Simulation summary

We ran r2SCAN+rVV10 on the reaction Si-C + CH3OH → Si-OCH3 + H-C of one molecule with one Si-C bond in amorphous Si-O-C network in which 9% of the atoms are C and none are H (model stoichiometry Si42C10O64) (one typical bond, r(Si–C) = 1.92 Å, CN(attacked Si) = 2 O + 2 C, CN(leaving C) = 4 Si, θ at C = 100°, 110°, 113° relative to the bond) (remark: this method missed its lab check on reaction energies; the glass is a bond-switching model) and found that its reaction energy relative to the gas-phase molecule and the pristine glass (negative = exothermic) is 1.78 eV.
We ran r2SCAN+rVV10//rev-vdW-DF2 on CHNH(ads) → CNH(ads) + H(ads) on RuAl(110) with mixed Al/Ru termination (remark: not checked against measurements; the slab's lower magnetic state isn't used) and found that its surface reaction energy ΔE, each adsorbate in its own cell is -0.06 eV.
We ran optB88-vdW//rev-vdW-DF2 on decomposition of adsorbed SiF2N(CH3)2 to adsorbed N(CH3)2 and adsorbed SiF2 on Si/Ti-terminated Ti5Si3(0001) (remark: not checked against measurements; the program warned about an electronic state) and found that its surface reaction energy ΔE, each adsorbate in its own cell is 0.01 eV.
When the reaction (Cp)* → CHCHCHCHCH* on Pt(111) is calculated with rev-vdW-DF2 (remark: not checked against measurements), the surface reaction energy ΔE, each adsorbate in its own cell is 0.36 eV.
We ran optB88-vdW//rev-vdW-DF2 on the surface reaction Ir(CH2CHCH2)3(ads) + H(ads) → Ir(CH2CHCH2)2(ads) + CH3CHCH2(ads) on Ir(100) (remark: this method puts whole depositions too far uphill) and found that its surface reaction energy ΔE, each adsorbate in its own cell is -3.58 eV.
When decomposition of adsorbed HfH(NH) to adsorbed HfH and adsorbed NH on Hf/N-terminated HfN(100) is calculated with optB88-vdW//rev-vdW-DF2 (remark: this method puts whole depositions too far uphill), the surface reaction energy ΔE, each adsorbate in its own cell is 2.15 eV.
When the reaction CH3* + H* → CH4(g) (recombinative desorption) at the two atoms of one dimer (C-CH3 and C-H) on diamond(001) (2×1), H-covered apart from the site (slab model with a 1.01 nm² lateral cell) is calculated with ωB97M-V//r2SCAN+rVV10 with a CCSD(T) cluster correction (remark: not checked against measurements), the energy of reaction to the separated products is 3.00 eV, the reaction energy, final state = products on the surface before desorption is 2.84 eV and the energy of desorption of the gaseous product is 0.16 eV.
When the reaction CH3OH* → CH2OH* + H* on Ru(0001) precovered with 5.9 C2H5 per nm² (1.02 nm² cell) is calculated with optB88-vdW//rev-vdW-DF2 (remark: not checked against measurements), the surface reaction energy ΔE, each adsorbate in its own cell is 0.32 eV.
We ran r2SCAN+rVV10//rev-vdW-DF2 on the reaction Me-amd* → CH3CNCH3* + CH3N* on Sc/Si-terminated ScSi(010) (axes c < a < b) (Me-amd: N,N'-dimethylacetamidinate) (remark: not checked against measurements) and found that its surface reaction energy ΔE, each adsorbate in its own cell is 0.86 eV.
When the etch step (*Ge)GeHCl2 → *GeCl + GeHCl(g) (GeHCl leaving) on H-Ge(111) surface with each top Ge atom singly terminated (simulation box with 1.25 nm² in-plane area) is calculated with HSE06-D3(BJ)//r2SCAN+rVV10 with a ωB97M-V cluster correction (remark: r2SCAN+rVV10 missed its lab check on desorption), the ΔEr (final state: separated products) is 1.65 eV and the desorption energy E_des of the volatile product is 0.54 eV.
We ran PBE0-D3(BJ) on r2SCAN+rVV10 geometries on the reaction Si-O + HF → Si-F + H-O of one molecule with one Si-O bond in amorphous La2Si2O7 network (at a typical Si–O–Si linkage of 118°, breaking bond 1.66 Å, target Si bonded to 4 O, leaving O to 2 Si) (remark: the same calculation in r2SCAN+rVV10 missed its lab check on reaction energies; a learned potential made the glass; other bonds change too; the search is unsure in glasses with a metal; the attacked bond doesn't fully break) and found that its reaction energy relative to the gas-phase molecule and the pristine glass (negative = exothermic) is 0.70 eV.
We ran r2SCAN+rVV10//rev-vdW-DF2 on the reaction Al(N(CH3)2)(iPr-amd)* → Al(N(CH3)2)* + iPr-amd* on Al/Cu-terminated θ-CuAl2(101) (iPr-amd: N,N'-diisopropylacetamidinate) (remark: this method puts whole depositions too far uphill) and found that its surface reaction energy ΔE, each adsorbate in its own cell is 0.62 eV.